First-principles data

BL Cd(OH)2
functional: r2SCAN+rVV10
work of separation W_sep: 0.565 J m-2
shear stiffness: 47.6 GPa/nm
interlayer gap measured between outermost atom centers: 0.441 Å

film of Sr2Ta2O7 (010) on VFeSb (110)
functional: r2SCAN+rVV10
W_sep: 1.04 J m-2
d_min (film–substrate): 1.95 Å
dipole potential step across the interface: -0.990 eV

film of TmMg (111) on Cu (111), coincidence cell 2
functional: r2SCAN+rVV10
W_sep: 2.64 J m-2
d_min (film–substrate): 2.46 Å
Φ(TmMg) − Φ(Cu): -2.05 eV

film of BaMg2As2 (0001) on BaF2 (111)
functional: r2SCAN+rVV10
W_sep: 1.22 J m-2
d_min (film–substrate): 1.98 Å
dipole potential step across the interface: 1.40 eV

F-43m GaN(110) on R-3m SrZrN2(10-14)
functional: r2SCAN+rVV10
W_sep: 1.54 J m-2
d_min (film–substrate): 1.82 Å
dipole potential step across the interface: 2.15 eV

film of trigonal La2O3 (01-11) on GeSe (100)
functional: r2SCAN+rVV10
W_sep: 0.655 J m-2
d_min (film–substrate): 1.87 Å
dipole potential step across the interface: -1.33 eV

film of Al (100) on ScAlCO (01-12)
functional: r2SCAN+rVV10
remark: this method failed a lab check: work of separation
W_sep: 1.15 J m-2

film of NbAs2 (20-1) on Ba2ZnAs2 (010)
functional: r2SCAN+rVV10
remark: this method failed a lab check: work of separation
W_sep: 0.923 J m-2

film of TlCl (110) on rhombohedral Al2O3 (01-12)
functional: r2SCAN+rVV10
W_sep: 0.606 J m-2
d_min (film–substrate): 2.41 Å
dipole potential step across the interface: -0.664 eV

film of CuMnAs (001) on ZrSiSe (001)
functional: r2SCAN+rVV10
W_sep: 1.49 J m-2
d_min (film–substrate): 2.47 Å
Φ(CuMnAs) − Φ(ZrSiSe): 0.185 eV

film of Co2MnSi (110) on LaMg (110), coincidence cell 2
functional: r2SCAN+rVV10
W_sep: 2.69 J m-2
d_min (film–substrate): 2.58 Å
Φ(Co2MnSi) − Φ(LaMg): 1.41 eV

P63/mmc Ti(0001) on Fd-3m TiW(111) [bcc (111)]
functional: r2SCAN+rVV10
W_sep: 4.88 J m-2
d_min (film–substrate): 2.49 Å
Φ(Ti) − Φ(TiW): 0.221 eV

film of HoAs (100) on ScGe (001)
functional: r2SCAN+rVV10
W_sep: 1.17 J m-2
d_min (film–substrate): 2.60 Å
Φ(HoAs) − Φ(ScGe): 0.277 eV

film of Cu (110) on CuBSe2 (110)
functional: r2SCAN+rVV10
remark: this method failed a lab check: work of separation
W_sep: 1.27 J m-2

Fm-3m ThSe(100) on P63mc MoN(10-10)
functional: r2SCAN+rVV10
W_sep: 2.91 J m-2
d_min (film–substrate): 2.46 Å
Φ(ThSe) − Φ(MoN): -1.38 eV

film of CaF2 (111) on Sb2Te3 (0001)
functional: r2SCAN+rVV10
W_sep: 0.207 J m-2
d_min (film–substrate): 3.25 Å
dipole potential step across the interface: -0.165 eV

film of Pt (111) on BiGaO3 (010)
functional: r2SCAN+rVV10
remark: this method failed a lab check: work of separation
W_sep: 0.706 J m-2

film of Cu (100) on LaCuO2 (01-12), coincidence cell 2
functional: r2SCAN+rVV10
remark: this method failed a lab check: work of separation
W_sep: 1.12 J m-2

film of PtSe2 (0001) on SnO2 (110), coincidence cell 2
functional: r2SCAN+rVV10
remark: this method failed a lab check: work of separation
W_sep: 0.459 J m-2

film of In (101) on CoB (210)
functional: r2SCAN+rVV10
W_sep: 2.18 J m-2
d_min (film–substrate): 2.39 Å
Φ(In) − Φ(CoB): -1.38 eV

film of IrO2 (110) on Sr2TiO4 (001)
functional: r2SCAN+rVV10
remark: this method failed a lab check: work of separation
W_sep: 1.58 J m-2

film of AlPO4 (0001) on rhombohedral Al2O3 (0001)
functional: r2SCAN+rVV10
W_sep: 3.05 J m-2
d_min (film–substrate): 1.72 Å
dipole potential step across the interface: 2.19 eV

film of Co2FeGa (100) on Ba3MgNb2O9 (01-11)
functional: r2SCAN+rVV10
remark: this method failed a lab check: work of separation
W_sep: 3.14 J m-2

film of CuScS2 (11-20) on SrTiN2 (001)
functional: r2SCAN+rVV10
W_sep: 1.00 J m-2
d_min (film–substrate): 2.10 Å
dipole potential step across the interface: 2.66 eV